formula  case  method  remark  result
diffusion of titanium along a Σ7 (321)[-111] symmetrical tilt grain boundary in face-centered cubic rhodium  -  r2SCAN meta-GGA  this method missed its lab check  energy of the substitutional Ti above the most stable state of Ti there 0.00 eV; energy of the pair of substitutional Ti and a vacancy on Rh sites above the most stable state of Ti there 0.99 eV; energy of the Ti interstitial or interstitialcy above the most stable state of Ti there 1.58 eV
intragranular diffusion of Ti in bulk Cu  -  r2SCAN+rVV10  the same calculation in r2SCAN missed its lab check  energy of the substitutional Ti above the most stable state of Ti there 0.00 eV; energy of the pair of substitutional Ti and a vacancy on Cu sites above the most stable state of Ti there 1.22 eV
Ti diffusion along the Σ9 (221)[1-10] symmetric tilt grain boundary in fcc Ir  -  RPBE  the same calculation in r2SCAN missed its lab check  energy of the substitutional Ti above the most stable state of Ti there 0.00 eV; energy of the pair of substitutional Ti and a vacancy on Ir sites above the most stable state of Ti there 1.19 eV; energy of the Ti interstitial or interstitialcy above the most stable state of Ti there 2.60 eV
Ti diffusion along the coincidence interface of Ru(0001) with two sheets of graphene  13:16 coincidence cell, 13.9° rotation, graphene strained -1% and -1%  rev-vdW-DF2  the same calculation in r2SCAN missed its lab check; an idealized interface  energy of the substitutional Ti above the most stable state of Ti there 0.00 eV; energy of the pair of substitutional Ti and a vacancy on Ru sites above the most stable state of Ti there 1.06 eV